When SrMgAsBr [P4/nmm] (in the unit cell of BaMgAsBr) is calculated with GGA-PBEsol (remark: without LO-TO splitting), the maximum zone-center phonon frequency (no LO-TO splitting) is 256 1/cm.

When Sr4Sb2O [I4mm] is calculated with PBEsol+D3 (remark: doubtful; without LO-TO splitting), the maximum zone-center phonon frequency (no LO-TO splitting) is 332 1/cm.

When BaGa2O4 [I41/a] is calculated with r²SCAN (remark: without LO-TO splitting), the maximum zone-center phonon frequency (no LO-TO splitting) is 669 1/cm.

We ran SevenNet-l3i5 (machine-learned potential) on AlPdNiIn [F-43m] (remark: without LO-TO splitting) and found that its maximum zone-center phonon frequency (no LO-TO splitting) is 205 1/cm.

When Sn5S2Se2Te [R3m] (on the lattice of Ge5S2Se2Te) is calculated with PET-MAD-S 1.6 (machine-learned potential) (remark: without LO-TO splitting), the maximum zone-center phonon frequency (no LO-TO splitting) is 246 1/cm.

We ran r²SCAN on Zr2N2Se [P63/mmc] (remark: without LO-TO splitting) and found that its maximum zone-center phonon frequency (no LO-TO splitting) is 647 1/cm.

When the Fe-Cu-Sn compound FeCu2Sn4 [I4/mmm] is calculated with r²SCAN (remark: without LO-TO splitting), the maximum zone-center phonon frequency (no LO-TO splitting) is 179 1/cm.

When platinous sulfide [P42/mmc] is calculated with CHGNet 0.3.0 (machine-learned potential) (remark: without LO-TO splitting), the maximum zone-center phonon frequency (no LO-TO splitting) is 209 1/cm.